Computed values

Task: estimate the DFT-r2SCAN result for an O atom (bonded to 1 In, 1 Ga and 2 Zn; 2.54 Å from the defect) at an O vacancy holding two H (charge +2; as one H on metal and a hydroxyl; the missing O was bonded to 2 Ga and 1 Zn; nearest metals Ga at 1.8 Å, Zn at 2.0 Å, Ga at 2.7 Å, Zn at 3.1 Å and Zn at 3.6 Å) in reduced-density amorphous InGaZnO4 (ρ = 5.24 g cm⁻³) (remark: not checked against measurements; a learned potential made the glass; without the cell's charged background, about 0.2 eV higher per unit of positive charge; with the core hole its sign may differ).
Answer: initial-state chemical shift of the O 1s binding energy from its mean in the defect-free film 0.65 eV and defect-induced initial-state shift in the O 1s binding energy of the same atom 0.53 eV